DFT results

Q: What does PBEsol give for ordered Zr0.5Ti0.5O2 (#13) (-1% (010) biaxial strain)?
A: The CBM effective mass is 0.67 m_0.

Task: estimate the PBE result for Sr2ZrPbO6 (Fm-3m).
Answer: CBM effective mass 0.38 m_0

Q: What does AM05 give for ordered In0.6Ga0.2Al0.2P (#44) (+3.6% [100]/[010] shear strain)?
A: The CBM effective mass is 0.11 m_0.

Q: What does r2SCAN give for hexagonal La2O3 (#164) (+1.6% (0001) biaxial strain)?
A: The CBM effective mass is 1.22 m_0.

Q: What does PBE give for PtBrCl (#9)?
A: The CBM effective mass is 0.61 m_0.

Q: What does PBEsol+D3 give for AlB5N3P3 (#38)?
A: The CBM effective mass is 0.19 m_0.

Q: What does WC give for PbCd4Se5 (#44) (-0.75% (010) biaxial strain)?
A: The CBM effective mass is 0.66 m_0.

Task: estimate the PBE result for gallite (CuGaS2).
Answer: CBM effective mass 0.11 m_0
Experiment gives it an electron mass of 0.13 m_e (phase-shift-difference).

Q: What does PBE give for AlSb (remark: doubtful)?
A: The CBM effective mass is 0.17 m_0.
Experiment gives it an electron mass of 0.39 m_e (zincblende).

Task: estimate the PBEsol result for monoclinic InGaO3 (C2/m).
Answer: CBM effective mass 0.21 m_0

Q: What does optB88-vdW give for WMoO6 (Pm) (remark: doubtful)?
A: The CBM effective mass is 0.76 m_0.

Q: What does r2SCAN give for ordered Ba0.5Sr0.5HfO3 (#65)?
A: The CBM effective mass is 0.50 m_0.

Task: estimate the PBEsol+D3 result for In4Ga4SSe7 (P3m1) (-0.75% biaxial strain in the (0001) plane).
Answer: CBM effective mass 0.12 m_0

Task: estimate the WC result for a sheet of PbTe.
Answer: CBM effective mass 0.12 m_0

Task: estimate the PBEsol result for TaNbO5 (#10).
Answer: CBM effective mass 1.32 m_0

Q: What does PBE give for ordered In0.5Al0.5N (#160) (ε_[0001] = -1.6%, uniaxial)?
A: The CBM effective mass is 0.12 m_0.